According to PBEsol on HSE06 geometries, a N monovacancy neighboring a Ge atom occupying an Al lattice site in w-AlN (charge -3, spin 1/2, about Cs symmetry, nucleus: N with 4 Al at 1.88 to 1.92 Å, 3.76 Å from the atom with the most spin, mean of 2 alike) has a ¹⁴N Fermi contact hyperfine constant of 10.6 MHz, a nitrogen-14 anisotropic hyperfine parameter (A∥ − a)/2 of 1.64 MHz, an e²Qq/h (¹⁴N) of 0.12 MHz and a spin density integrated over the atom's Voronoi cell of 0.037 electrons.